## reaction Co(tmeda)Cl2* → Co(CH3N(CH2)CH2CH2N(CH3)CH3)Cl2* + H* on Co/Si-terminated CoSi(100) precovered with 6.4 Cl per nm², 1.56 nm² cell, tmeda: tetramethylethylenediamine
harmonic transition-state theory on RPBE//rev-vdW-DF2 results
remark: the barrier may be too low, as DFT didn't follow the whole path; any barrier to entering the layer is left out; may be too fast, as any rise to the separated fragments isn't counted
log₁₀ of the reaction probability per gas-surface collision at 300 °C, without blocking by the layer: -29.2